Calculated properties

When Au2C3SeS2 (P-1) is calculated with PET-OMAD-S (machine-learned potential) (remark: doubtful: the cell and its end members may not have kept one structure), the mixing energy relative to Au2C3S3 and Au2C3Se3 in the P-1 structure is 2.431 meV/atom.